- CoCr3Nb2 (space group R-3m, rhombohedral): optB86b-vdW electronic DOS in a window of about ±0.4 eV centered on the Fermi energy 1.377 states/eV per atom
- CuPt2Zn (space group I4/mmm, tetragonal), neutral Pt-on-Cu antisite, simulation box of 32 atoms: PBEsol electronic DOS in a window of about ±0.4 eV centered on the Fermi energy 0.495 states/eV per atom
- CuZr2Sb3 (space group P-4m2), Sn substituting for Sb (8-fold site), 1 in 12: r²SCAN electronic DOS in a window of about ±0.4 eV centered on the Fermi energy 0.528 states/eV per atom
- AgCa4Pd (space group P4/mcc, tetragonal), Zn-on-Pd substitution, on 1 of 4 sublattice sites: PBEsol electronic DOS in a window of about ±0.4 eV centered on the Fermi energy 0.730 states/eV per atom
- InNTi2 (space group R3m, rhombohedral): PBEsol electronic DOS in a window of about ±0.4 eV centered on the Fermi energy 0.524 states/eV per atom
- CaNi2Zn3 (space group P6/mmm, hexagonal), Sn-on-Zn substitution (site 1 of 2), doped with 11.1% tin: r²SCAN electronic DOS in a window of about ±0.4 eV centered on the Fermi energy 0.488 states/eV per atom
- Cu3Zr5 (space group P4/mmm, tetragonal), neutral Zr-site vacancy (site 1 of 3), simulation box of 32 atoms: HSE06 electronic DOS in a window of about ±0.4 eV centered on the Fermi energy 0.637 states/eV per atom
- MoIrSi (space group Pnma): revTPSS electronic DOS in a window of about ±0.4 eV centered on the Fermi energy 0.698 states/eV per atom
- InPdTiZr (space group P4mm, tetragonal), neutral Zr-on-In antisite, simulation box of 32 atoms: PBEsol electronic DOS in a window of about ±0.4 eV centered on the Fermi energy 1.050 states/eV per atom
- AuBaGeZn2 (space group I4mm, tetragonal), In-on-Au substitution, on 1 of 5 sublattice sites: HSE06 electronic DOS in a window of about ±0.4 eV centered on the Fermi energy 0.306 states/eV per atom
- HfN6Ta5 (space group P-3m1, trigonal), neutral Hf-site vacancy, simulation box of 48 atoms: PBEsol electronic DOS in a window of about ±0.4 eV centered on the Fermi energy 0.305 states/eV per atom
- Co3Cu (space group P-6m2): HSE06 electronic DOS in a window of about ±0.4 eV centered on the Fermi energy 0.304 states/eV per atom, near-EF spin polarization -27.56 %, largest local spin magnetic moment μ_spin 2.125 Bohr magnetons
- Al8YZr3 (space group R3m, rhombohedral), Nb-on-Zr substitution (next to 12 Al and 4 Zr), on 1 of 12 sublattice sites: BLYP electronic DOS in a window of about ±0.4 eV centered on the Fermi energy 0.422 states/eV per atom
- Pd13Te3 (space group Fd-3m, cubic): HISS electronic DOS in a window of about ±0.4 eV centered on the Fermi energy 0.402 states/eV per atom
- rock-salt LaSb (space group Fm-3m): HSE06 electronic DOS in a window of about ±0.4 eV centered on the Fermi energy 0.084 states/eV per atom
- CdGe2Y2 (space group P4/mbm, tetragonal), Hg-on-Cd substitution, on 1 of 6 sublattice sites: r2SCAN+SOC electronic DOS in a window of about ±0.4 eV centered on the Fermi energy 0.278 states/eV per atom
- HfPd2Te6 (space group P-3m1), Br substituting for Te (site 2 of 3), 1 in 24: BEEF-vdW electronic DOS in a window of about ±0.4 eV centered on the Fermi energy 0.495 states/eV per atom
- CGe9Si2 (space group P3m1, trigonal): HISS electronic DOS in a window of about ±0.4 eV centered on the Fermi energy 0.042 states/eV per atom
- CNbV2 (space group Cmcm, orthorhombic), Mo-on-vanadium substitution, on 1 of 12 sublattice sites: r²SCAN electronic DOS in a window of about ±0.4 eV centered on the Fermi energy 0.442 states/eV per atom
- BaF6Mo (space group R-3, rhombohedral), Cr-on-Mo substitution, on 1 of 4 sublattice sites: vdW-DF electronic DOS in a window of about ±0.4 eV centered on the Fermi energy 0.494 states/eV per atom, near-EF spin polarization 99.96 %, total magnetic moment per cell 8 Bohr magnetons, largest local spin magnetic moment μ_spin 2.426 Bohr magnetons
- HfWMo2Si8 (space group Cmmm), neutral H interstitial, 24-atom cell: HLE17 electronic DOS in a window of about ±0.4 eV centered on the Fermi energy 0.223 states/eV per atom
- HfIr6Si4 (space group P-6m2, hexagonal): HSE06 electronic DOS in a window of about ±0.4 eV centered on the Fermi energy 0.279 states/eV per atom
- Y5Ge2O12 (space group C2/m): PBEsol electronic DOS in a window of about ±0.4 eV centered on the Fermi energy 0.646 states/eV per atom
- 4H-niobium diselenide, Zr-on-Nb substitution (site 3 of 3), on 1 of 12 sublattice sites: HSE06+D3(BJ) electronic DOS in a window of about ±0.4 eV centered on the Fermi energy 0.594 states/eV per atom